Calculations on a Fe_Si center in orthorhombic titanium disilicide (TiSi2) in Fddd, orthorhombic with r²SCAN yield a Bader charge on Fe of -0.10 e, a Fe magnetic moment of 2.71 Bohr magnetons, an Ω_rel of 2.3 Å^3, a d_min(Fe-Si) of 2.53 Å and a d_min(Fe-Ti) of 2.58 Å.
With LDA, we obtain for the anatase polymorph of TiO2 with 1 O-site vacancy and substitution of 2 Ti by La per 16 formula units (lowest arrangement found, stress-free, space group Pm, the ideal anatase cell's axes a ≤ b, single domain at 0 K and fixed strain) (remark: the same calculation in r2SCAN+rVV10 missed its lab check; the anatase cell is partly reconstructed; functionals give different space groups; the cell is polar, so this may be a frozen ferroelectric's response) a relative permittivity εr in the a direction from the D–E chord between ±1 MV/cm of 67.4, an induced polarization along the a axis at E = 1 MV/cm of 5.88 μC/cm2 and an energy-storage density W at E = 1 MV/cm (E ∥ a) of 2.70 J/cm³.
Calculations on a perovskite-type SrTiO3/SrSnO3 superlattice with (001) interfaces (1 and 1 cation planes in turn, stress-free, space group P1, pseudocubic axes a ≤ b, single domain at 0 K and fixed strain) with r²SCAN+rVV10 with PBEsol's Born charges and ε∞ (remark: this method missed its lab check; functionals disagree on how polar it is; the cell is polar, so this may be a frozen ferroelectric's response; its symmetry isn't settled; omits the quantum motion that keeps real SrTiO3 non-polar) yield a static relative permittivity εr (lowest principal value) of 26.5, a principal static dielectric constant ε2 (ε1 ≤ ε2 ≤ ε3) of 70.4 and a maximum static dielectric eigenvalue ε_max of 113.
With scalar-relativistic PBE0, we obtain for an isolated pair of neutral Mn and Re atoms (lowest electronic state found, head-on collision, by centre-of-mass energy) (remark: not checked against measurements; lacks spin-orbit coupling, which matters here) a r_min at 1 eV of 1.891 Å, a r_min at 3 eV of 1.670 Å, a r_min at 10 eV of 1.450 Å, a r_min at 30 eV of 1.264 Å and a r_min at 100 eV of 1.045 Å.